Calculated properties

a free-standing (001) film of 6 cation layers cut from polar orthorhombic (Pca21) ZrO2, polar axis c, 1×2 cell, with 2 × (OH⁻ added on the positive face and H⁺ added on the negative face), doped with 1 Be for Zr and 1 O vacancy per 53 Å² cell, dopants in the outermost cation layer at the polarization's positive face by r2SCAN+rVV10 (remark: this method missed its lab check; includes a lasting rearrangement of the host; includes a rearrangement of a face with the dopants in the middle) => segregation energy from the film's middle (negative if favorable) -0.726 eV per Be